At the r2SCAN-D4/SMD//B3LYP-D4 level, the aqueous cleavage of the Si-Si bond of Si(OH)F-Si on an edge of a ten-atom cage cut from silicon and capped with H, as on a (100) face (a cluster model of silicon) by acid hydrolysis with H3O⁺ (3 further explicit waters, etchant at 1 mol/L, associative path) (remark: this method missed its lab check; probably too high, as the hydronium must stay beside the bond) shows a free energy of activation ΔG_act (25 °C, max. rise from reactants or any prior minimum) of 117.1 kJ/mol and a log10 of the pseudo-first-order Eyring rate constant per bond in s⁻¹ at 25 °C and 1 mol/L etchant of -7.7.

At the PBE0-D3(BJ)/SMD//B3LYP-D4 level, the aqueous cleavage of the Sc-N bond of Sc(OH)2(H2O)-NHSc(OH)2(H2O) (a cluster model of ScN) by H2O2 (keeping its O-O bond) (3 additional explicit water molecules, 1 M etchant, pathway in which the metal first binds the incoming group) (remark: this method missed its lab check; the metal has fewer neighbors than in many solids, so may react far more easily than its film; the metal may hold too few waters; ωB97M-V's barriers on metals are below measured ones; forms with a further bridge, which can be much lower, were left out) shows a maximum Gibbs energy rise from the reactants or any on- or off-path minimum to a later transition state at 25 °C of 48.0 kJ/mol and a log10 of the pseudo-first-order Eyring rate constant per bond in s⁻¹ at 25 °C and 1 mol/L etchant of 4.4.

According to ωB97M-V/C-PCM//B3LYP-D4, the reaction of Si(OSiH3)3–OSiH3 (model compound for SiO2) with H3PO4 and the H3O⁺ ion that cleaves the Si–O linkage in water (1 M pre-complexed etchant, +3 explicit H2O, associative route, alternative to the lowest route found) (remark: this method missed its lab check) has a free energy of activation ΔG_act (25 °C, max. rise from reactants or any prior minimum) of 94.1 kJ/mol.

According to ωB97M-V/SMD//B3LYP-D4, the reaction of Si(OH)3–N(CH3)SiH3 (model compound for SiCN) with HF and the H3O⁺ ion that cleaves the Si–N linkage in water (1 M pre-complexed etchant, +3 explicit H2O, associative route) (remark: this method missed its lab check; ωB97M-V's Si-N barriers are far below those from measured etch rates) has a free energy of activation ΔG_act (25 °C, max. rise from reactants or any prior minimum) of 22.6 kJ/mol and a log10 of the Eyring rate constant per bond (s⁻¹) at 25 °C and 1 M preassociated etchant of 8.8.

At the ωB97M-V/C-PCM//B3LYP-D4 level, the aqueous cleavage of the Si-O bond of Si(CH3)2(OH)-OSi(OH)3 (a cluster model of a low-k organosilicate) by HF with HCl (3 further explicit waters, etchant at 1 mol/L, its parts already together, associative path) (remark: this method missed its lab check) shows a free energy of activation ΔG_act (25 °C, max. rise from reactants or any prior minimum) of 55.0 kJ/mol and a log10 of the Eyring rate constant per bond (s⁻¹) at 25 °C and 1 M preassociated etchant of 3.1.